r2SCAN meta-GGA run on Al5O6(BO3) [Cmc21] finished: density = 2.94 g cm⁻³, decomposition energy (negative if stable) = -2 meV atom⁻¹, E_coh = 6.51 eV/atom; vs experimental value: density 2.92 g/cm³ (ceramic, 99% dense)